Calculated properties

Ir (Fm-3m), freestanding 2.32 nm (110) film, d = 17 ML, current parallel to [1-10], T = 300 K / PBEsol + non-self-consistent spin-orbit coupling on rescaled r2SCAN geometries (remark: not checked against measurements) / ballistic-limit G/W (chemical potential shift Δμ = -0.2 eV) 39.1 G₀/nm / ballistic-limit G/W (chemical potential shift Δμ = -0.1 eV) 39.8 G₀/nm / ballistic-limit G/W (chemical potential shift Δμ = +0.1 eV) 41.9 G₀/nm / ballistic-limit G/W (chemical potential shift Δμ = +0.2 eV) 42.1 G₀/nm
CoSi2 (Fm-3m), freestanding 0.61 nm (111) film, 6 atomic layers thick, terminated on each side by Si 0.77 Å above the next Co plane before relaxation, current in the [1-21] direction at 300 K / RPBE on rescaled r2SCAN geometries (remark: not checked against measurements) / ballistic Landauer conductance per width 8.09 G₀/nm / ballistic Landauer conductance per cross-sectional area G/A 1.01 ×10¹⁵ S/m² / Sharvin conductance per unit area relative to the bulk value 1.26 / conductivity normalised by its bulk value at the same constant τ 1.06
Mo (Im-3m), freestanding 2.23 nm (110) film, d = 10 ML, current parallel to [001], T = 300 K / PBEsol + non-self-consistent spin-orbit coupling on rescaled r2SCAN geometries (remark: not checked against measurements) / ballistic-limit G/W (chemical potential shift Δμ = -0.2 eV) 37.6 G₀/nm / ballistic-limit G/W (chemical potential shift Δμ = -0.1 eV) 37.5 G₀/nm / ballistic-limit G/W (chemical potential shift Δμ = +0.1 eV) 38.8 G₀/nm / ballistic-limit G/W (chemical potential shift Δμ = +0.2 eV) 41.7 G₀/nm
MoP (P-6m2), freestanding 1.13 nm (11-20) film, d = 7 ML, current parallel to [1-100], T = 300 K / r2SCAN (remark: not checked against measurements; magnetic here, unlike the bulk, perhaps spuriously; functionals differ widely on its moments) / ballistic Landauer conductance per width 4.35 G₀/nm / ballistic Landauer conductance per cross-sectional area G/A 0.298 ×10¹⁵ S/m² / Sharvin conductance per unit area relative to the bulk value 0.502 / conductivity normalised by its bulk value at the same constant τ 0.283 / percentage of ballistic conductance carried by majority-spin electrons 50 %
NiSi2 (Fm-3m), freestanding 1.24 nm (111) film, 12 atomic planes, both sides ending in Si 0.78 Å above the adjacent Ni plane as cut, ordered O overlayer adsorbed on the upper side at 8 atoms nm⁻², current in the [1-21] direction at 300 K / RPBE on rescaled r2SCAN geometries (remark: not checked against measurements) / ballistic Landauer conductance per width 7.53 G₀/nm / ballistic Landauer conductance per cross-sectional area G/A 0.461 ×10¹⁵ S/m² / Sharvin conductance per unit area relative to the bulk value 0.744 / conductivity normalised by its bulk value at the same constant τ 0.563 / ballistic conductance relative to the clean film along the same crystal direction 0.836
RuAl (Pm-3m), freestanding 0.63 nm (110) film, d = 3 ML, current parallel to [001], T = 300 K / r2SCAN (remark: not checked against measurements) / ballistic-limit G/W (chemical potential shift Δμ = -0.2 eV) 8.88 G₀/nm / ballistic-limit G/W (chemical potential shift Δμ = -0.1 eV) 8.09 G₀/nm / ballistic-limit G/W (chemical potential shift Δμ = +0.1 eV) 8.94 G₀/nm / ballistic-limit G/W (chemical potential shift Δμ = +0.2 eV) 7.39 G₀/nm
NiAl (Pm-3m), freestanding 3 nm (100) film, 21 atomic layers, Al-terminated on both sides, T = 300 K, transport along [011] / r2SCAN (remark: not checked against measurements) / ballistic Landauer conductance per width 38.5 G₀/nm / ballistic Landauer conductance per cross-sectional area G/A 0.993 ×10¹⁵ S/m² / Sharvin conductance per unit area relative to the bulk value 0.966 / conductivity normalised by its bulk value at the same constant τ 0.969
Al (Fm-3m), freestanding 0.69 nm (111) film, slab of 3 atomic layers, ordered O adlayer (7.3 atoms/nm²) on the top surface, 300 K, transport along [1-21] / RPBE on rescaled r2SCAN geometries (remark: not checked against measurements) / ballistic-limit G/W (chemical potential shift Δμ = -0.2 eV) 6.90 G₀/nm / ballistic-limit G/W (chemical potential shift Δμ = -0.1 eV) 6.75 G₀/nm / ballistic-limit G/W (chemical potential shift Δμ = +0.1 eV) 5.62 G₀/nm / ballistic-limit G/W (chemical potential shift Δμ = +0.2 eV) 5.12 G₀/nm
Al3Sc (Pm-3m), free-standing 2.36 nm thick (111) film, 10 atomic layers, 300 K, current along [10-1] / RPBE on rescaled r2SCAN geometries (remark: not checked against measurements) / ballistic Landauer conductance per width 12.2 G₀/nm / ballistic Landauer conductance per cross-sectional area G/A 0.397 ×10¹⁵ S/m² / Sharvin conductance per unit area relative to the bulk value 0.707 / conductivity normalised by its bulk value at the same constant τ 0.446
WSi2 (I4/mmm), freestanding 2.27 nm (110) film, d = 10 ML, current parallel to [1-10], T = 300 K / RPBE on rescaled r2SCAN geometries (remark: not checked against measurements) / ballistic-limit G/W (chemical potential shift Δμ = -0.2 eV) 9.41 G₀/nm / ballistic-limit G/W (chemical potential shift Δμ = -0.1 eV) 7.94 G₀/nm / ballistic-limit G/W (chemical potential shift Δμ = +0.1 eV) 9.93 G₀/nm / ballistic-limit G/W (chemical potential shift Δμ = +0.2 eV) 9.65 G₀/nm
Ru (P6_3/mmc), freestanding 2.99 nm (0001) film, slab of 14 atomic layers, ordered O adlayer (7.9 atoms/nm²) on the top surface, 300 K, transport along [1-100] / RPBE on rescaled r2SCAN geometries (remark: not checked against measurements; a slightly lower magnetic state may exist) / ballistic-limit G/W (chemical potential shift Δμ = -0.2 eV) 50.4 G₀/nm / ballistic-limit G/W (chemical potential shift Δμ = -0.1 eV) 50.1 G₀/nm / ballistic-limit G/W (chemical potential shift Δμ = +0.1 eV) 51.7 G₀/nm / ballistic-limit G/W (chemical potential shift Δμ = +0.2 eV) 52.3 G₀/nm
Ta (Im-3m), freestanding 0.23 nm (110) film, thickness 1 ML, temperature 300 K, current direction [001] / RPBE on rescaled r2SCAN geometries (remark: not checked against measurements) / ballistic-limit G/W (chemical potential shift Δμ = -0.2 eV) 8.34 G₀/nm / ballistic-limit G/W (chemical potential shift Δμ = -0.1 eV) 8.10 G₀/nm / ballistic-limit G/W (chemical potential shift Δμ = +0.1 eV) 8.06 G₀/nm / ballistic-limit G/W (chemical potential shift Δμ = +0.2 eV) 7.97 G₀/nm
TiSi2 (Fddd), free-standing 0.64 nm thick (001) film, with a the shortest axis and c the longest, 3 atomic layers, with 5.1 Cl atoms/nm² adsorbed in an ordered layer on the top face, 300 K, current along [100] / r2SCAN (remark: not checked against measurements) / ballistic Landauer conductance per width 4.45 G₀/nm / ballistic Landauer conductance per cross-sectional area G/A 0.539 ×10¹⁵ S/m² / Sharvin conductance per unit area relative to the bulk value 0.806 / conductivity normalised by its bulk value at the same constant τ 0.369 / ballistic conductance relative to the clean film along the same crystal direction 0.877
MoSi2 (I4/mmm), freestanding 0.78 nm (001) film, 6 atomic planes, both sides ending in Si 1.29 Å above the adjacent Mo plane as cut, ordered N overlayer adsorbed on the upper side at 9.7 atoms nm⁻², current in the [110] direction at 300 K / r2SCAN (remark: not checked against measurements) / ballistic-limit G/W (chemical potential shift Δμ = -0.2 eV) 4.34 G₀/nm / ballistic-limit G/W (chemical potential shift Δμ = -0.1 eV) 4.94 G₀/nm / ballistic-limit G/W (chemical potential shift Δμ = +0.1 eV) 6.72 G₀/nm / ballistic-limit G/W (chemical potential shift Δμ = +0.2 eV) 6.45 G₀/nm
Cu (Fm-3m), freestanding 2.27 nm (111) film, d = 11 ML, current parallel to [1-21], T = 300 K / r2SCAN (remark: not checked against measurements) / ballistic Landauer conductance per width 32.2 G₀/nm / ballistic Landauer conductance per cross-sectional area G/A 1.10 ×10¹⁵ S/m² / Sharvin conductance per unit area relative to the bulk value 0.975 / conductivity normalised by its bulk value at the same constant τ 0.945
RhAl (Pm-3m), freestanding 1.05 nm (110) film, d = 5 ML, current parallel to [1-10], T = 300 K / RPBE on rescaled r2SCAN geometries (remark: not checked against measurements) / ballistic-limit G/W (chemical potential shift Δμ = -0.2 eV) 6.04 G₀/nm / ballistic-limit G/W (chemical potential shift Δμ = -0.1 eV) 5.63 G₀/nm / ballistic-limit G/W (chemical potential shift Δμ = +0.1 eV) 5.36 G₀/nm / ballistic-limit G/W (chemical potential shift Δμ = +0.2 eV) 6.52 G₀/nm
Nb (Im-3m), freestanding 0.5 nm (100) film, d = 3 ML, current parallel to [001], T = 300 K / PBEsol on rescaled r2SCAN geometries (remark: not checked against measurements) / ballistic-limit G/W (chemical potential shift Δμ = -0.2 eV) 8.68 G₀/nm / ballistic-limit G/W (chemical potential shift Δμ = -0.1 eV) 8.32 G₀/nm / ballistic-limit G/W (chemical potential shift Δμ = +0.1 eV) 5.26 G₀/nm / ballistic-limit G/W (chemical potential shift Δμ = +0.2 eV) 4.16 G₀/nm
NiSi (Pnma), freestanding 1.17 nm (010) film, slab of 7 atomic layers, ordered N adlayer (3.5 atoms/nm²) on the top surface, 300 K, transport along [100] / PBEsol on rescaled r2SCAN geometries (remark: not checked against measurements) / ballistic Landauer conductance per width 6.79 G₀/nm / ballistic Landauer conductance per cross-sectional area G/A 0.451 ×10¹⁵ S/m² / Sharvin conductance per unit area relative to the bulk value 0.690 / conductivity normalised by its bulk value at the same constant τ 0.440 / ballistic conductance relative to the clean film along the same crystal direction 0.752
TiN (Fm-3m), freestanding 2.96 nm (100) film, d = 14 ML, current parallel to [001], T = 300 K / PBEsol on rescaled r2SCAN geometries (remark: not checked against measurements) / ballistic Landauer conductance per width 41.9 G₀/nm / ballistic Landauer conductance per cross-sectional area G/A 1.10 ×10¹⁵ S/m² / Sharvin conductance per unit area relative to the bulk value 0.974 / conductivity normalised by its bulk value at the same constant τ 0.916
TaN (P-6m2), freestanding 0.76 nm (10-10) film, 6-atomic-layer slab, asymmetrically terminated, topmost layer Ta, 300 K, J ∥ [0001] / r2SCAN (remark: not checked against measurements) / ballistic-limit G/W (chemical potential shift Δμ = -0.2 eV) 3.25 G₀/nm / ballistic-limit G/W (chemical potential shift Δμ = -0.1 eV) 3.69 G₀/nm / ballistic-limit G/W (chemical potential shift Δμ = +0.1 eV) 4.58 G₀/nm / ballistic-limit G/W (chemical potential shift Δμ = +0.2 eV) 4.97 G₀/nm
IrAl (Pm-3m), free-standing 0.42 nm thick (110) film, 2 atomic layers, 300 K, current along [1-10] / PBEsol + non-self-consistent spin-orbit coupling on rescaled r2SCAN geometries (remark: not checked against measurements) / ballistic-limit G/W (chemical potential shift Δμ = -0.2 eV) 4.80 G₀/nm / ballistic-limit G/W (chemical potential shift Δμ = -0.1 eV) 6.01 G₀/nm / ballistic-limit G/W (chemical potential shift Δμ = +0.1 eV) 5.81 G₀/nm / ballistic-limit G/W (chemical potential shift Δμ = +0.2 eV) 5.64 G₀/nm
Rh (Fm-3m), freestanding 1.32 nm (111) film, d = 6 ML, current parallel to [10-1], T = 300 K / PBEsol on rescaled r2SCAN geometries (remark: not checked against measurements; functionals differ widely on its moments) / ballistic-limit G/W (chemical potential shift Δμ = -0.2 eV) 34.6 G₀/nm / ballistic-limit G/W (chemical potential shift Δμ = -0.1 eV) 34.0 G₀/nm / ballistic-limit G/W (chemical potential shift Δμ = +0.1 eV) 30.8 G₀/nm / ballistic-limit G/W (chemical potential shift Δμ = +0.2 eV) 30.7 G₀/nm
Al3Ti (I4/mmm), freestanding 1.14 nm (112) film, D022 structure, 5 atomic layers, 300 K, current along [1-10] / PBEsol on rescaled r2SCAN geometries (remark: not checked against measurements; functionals differ widely on its moments) / ballistic Landauer conductance per width 5.44 G₀/nm / ballistic Landauer conductance per cross-sectional area G/A 0.369 ×10¹⁵ S/m² / Sharvin conductance per unit area relative to the bulk value 0.754 / conductivity normalised by its bulk value at the same constant τ 0.430
PtAl (P213), free-standing 1.46 nm thick (100) film, 12 atomic layers, both faces Al/Pt-terminated and cut 0.92 Å above the next Al/Pt layer, 300 K, current along the more conductive in-plane <100> axis / r2SCAN (remark: not checked against measurements) / ballistic-limit G/W (chemical potential shift Δμ = -0.2 eV) 4.88 G₀/nm / ballistic-limit G/W (chemical potential shift Δμ = -0.1 eV) 5.36 G₀/nm / ballistic-limit G/W (chemical potential shift Δμ = +0.1 eV) 5.33 G₀/nm / ballistic-limit G/W (chemical potential shift Δμ = +0.2 eV) 6.13 G₀/nm